First-principles data

1. amorphous gallium-zinc oxide (1:1 Ga:Zn), O atom (bonded to 1 Ga and 3 Zn; 3.36 Å from the defect) at an O vacancy (charge +2; the missing O was bonded to 1 Ga and 2 Zn; nearest metals Zn at 1.9 Å, Ga at 2.4 Å, Zn at 2.4 Å, Ga at 2.7 Å and Zn at 2.8 Å): DFT (r2SCAN) (remark: such values missed their lab check; a learned potential made the glass) electric quadrupole coupling constant C_Q of the O-17 nucleus -1.31 MHz, EFG asymmetry parameter η 0.86
2. amorphous indium-gallium oxide (1:5 In:Ga), O atom (bonded to 3 Ga; 2.81 Å from the defect) at an O vacancy holding one H (charge +1; as H on metal; the missing O was bonded to 3 Ga; nearest metals Ga at 1.5 Å, Ga at 1.9 Å, Ga at 3.4 Å, Ga at 3.6 Å and Ga at 3.6 Å): LAK on r²SCAN geometries (remark: such values missed their lab check; a learned potential made the glass; includes a lasting rearrangement of the glass) electric quadrupole coupling constant C_Q of the O-17 nucleus 5.73 MHz
3. amorphous gallium-zinc oxide (1:2 Ga:Zn), O atom (bonded to 1 Ga and 3 Zn at 1.84 to 2.07 Å), defect-free, quenched sample 7: r²SCAN with semicore states (remark: such values missed their lab check; a learned potential made the glass) electric quadrupole coupling constant C_Q of the O-17 nucleus 2.79 MHz
4. amorphous gallium-zinc oxide (5:1 Ga:Zn), O atom (bonded to 2 Ga and 1 Zn; 3.39 Å from the defect) at an O vacancy holding one H (charge +1; as H on metal; the missing O was bonded to 2 Ga and 1 Zn; nearest metals Ga at 1.8 Å, Ga at 2.2 Å, Zn at 2.4 Å, Ga at 2.9 Å and Ga at 3.1 Å): DFT (r2SCAN) (remark: such values missed their lab check; a learned potential made the glass) electric quadrupole coupling constant C_Q of the O-17 nucleus 5.87 MHz, EFG asymmetry parameter η 0.26
5. amorphous indium-gallium oxide (1:1 In:Ga), O atom (bonded to 2 In and 2 Ga at 1.89 to 2.29 Å) (the lower in coupling of 2 such), defect-free, quenched sample 8: r²SCAN with semicore states (remark: such values missed their lab check; a learned potential made the glass) electric quadrupole coupling constant C_Q of the O-17 nucleus -2.44 MHz
6. amorphous In-Ga-Zn oxide (In:Ga:Zn = 2:3:1), O atom (bonded to 1 In and 2 Ga; to 3 Ga without the defect; 3.59 Å from the defect) at interstitial H (charge -1; as H on metal; nearest metals Ga at 1.5 Å, Ga at 2.4 Å, Ga at 2.8 Å, Ga at 3.1 Å and Ga at 3.3 Å): LAK on r²SCAN geometries (remark: such values missed their lab check; a learned potential made the glass; usually not the lowest form at this charge; includes a lasting rearrangement of the glass) electric quadrupole coupling constant C_Q of the O-17 nucleus 5.76 MHz
7. amorphous Ga-Zn oxide (Ga:Zn = 2:1), O atom (bonded to 2 Ga and 1 Zn; 3.57 Å from the defect) at an O vacancy (charge +2; the missing O was bonded to 2 Ga and 1 Zn; nearest metals Ga at 1.9 Å, Ga at 2.2 Å, Zn at 2.5 Å, Ga at 3.4 Å and Ga at 3.5 Å): LAK on r²SCAN geometries (remark: such values missed their lab check; a learned potential made the glass) electric quadrupole coupling constant C_Q of the O-17 nucleus 4.96 MHz
8. amorphous multicomponent oxide with In, Ga and Zn cations in a mole ratio of 1:4:1, O atom (bonded to 1 Ga and 2 Zn; 2.91 Å from the defect) at interstitial H (charge +1; as a hydroxyl; nearest metals Ga at 2.3 Å, Zn at 2.3 Å, Ga at 2.4 Å, Ga at 2.5 Å and In at 2.8 Å): DFT (r2SCAN) (remark: such values missed their lab check; a learned potential made the glass; the sign means little, as η is near 1) electric quadrupole coupling constant C_Q of the O-17 nucleus -4.85 MHz, EFG asymmetry parameter η 0.97